1. AlN (aluminium nitride), defect pair of Ti substituting for Al and Hf substituting for Al, charge +1, spin 1/2, about Cs symmetry, nucleus: Al with 4 N at 1.87 to 1.90 Å, 3.17 Å from the atom with the most spin, mean of 2 alike: HSE06 quadrupole coupling eQVzz/h of ²⁷Al 2.11 MHz, field-gradient asymmetry η 0.87, net spin on the atom (in its Voronoi cell) 0.003 electrons, net s spin on the atom (in its PAW sphere) 0.001 electrons, net p spin on the atom (in its PAW sphere) 0.001 electrons
2. alpha-aluminium oxide, defect pair of Ca substituting for Al and Ca substituting for Al, charge -1, spin 1/2, about C1 symmetry, nucleus: Al with 6 O at 1.82 to 1.97 Å, 1.92 Å from the atom with the most spin: HSE06 quadrupole coupling eQVzz/h of ²⁷Al 3.75 MHz, field-gradient asymmetry η 0.08, net spin on the atom (in its Voronoi cell) -0.008 electrons, net s spin on the atom (in its PAW sphere) -0.002 electrons, net p spin on the atom (in its PAW sphere) -0.004 electrons, net d spin on the atom (in its PAW sphere) -0.002 electrons